DFT results

At the r²SCAN-D4/SMD//B3LYP-D4 level, the aqueous cleavage of the In-O bond of In(OH)2(H2O)-OGa(OH)2(H2O) (a cluster model of an oxide of In, Ga, Zn or Sn, such as IGZO or ITO) by H2O2 (keeping its O-O bond) (3 additional explicit water molecules, 1 M etchant, pathway in which the metal first binds the incoming group) (remark: this method missed its lab check; the metal has fewer neighbors than in many solids, so may react far more easily than its film; the metal may hold too few waters; ωB97M-V's barriers on metals are below measured ones; forms with a further bridge, which can be much lower, were left out) shows a Gibbs energy barrier at 25 °C (largest rise from the reactants or any minimum reached first) of 42.5 kJ/mol and a log10 of the Eyring rate per bond in s⁻¹ (25 °C, 1 mol/L of etchant) of 5.3.
According to ωB97M-V/SMD//B3LYP-D4, Si-Si bond cleavage in Si(OH)₃-SiH₃ (a cluster model of silicon) by F⁻ in aqueous solution (3 added explicit waters, c(etchant) = 1 mol/L, along the associative path) (remark: this method missed its lab check) has a Gibbs energy barrier at 25 °C (largest rise from the reactants or any minimum reached first) of 46.8 kJ/mol, a log10 of the Eyring rate per bond in s⁻¹ (25 °C, 1 mol/L of etchant) of 4.6 and a log10 of the second-order Eyring rate constant per bond in L mol⁻¹ s⁻¹ (25 °C, dilute limit) of 4.6.